Simulation summary

crystal & space group & system & method & result \\
\hline
Al$_4$GeO$_8$ & P$\bar{4}$m2 & temperature: 300 & DFT-r2SCAN & r2SCAN BTE lattice thermal conductivity along c at room temperature 31.34 W/(m·K) \\
CsHgSb & Pbca & (100) surface & DFT-r2SCAN & γ$_{surf}$ 0.29 J m-2 \\
Zr$_3$S$_4$ & Cmmm & - & DFT-r2SCAN & mean atomic volume 19.7 Å3/atom \\
Hg$_2$GaTe$_3$Br & P2$_1$ & - & r²SCAN+rVV10 & crystallographic density D$_x$ 6.68 g cm⁻³; cohesive energy per atom 2.27 eV/atom \\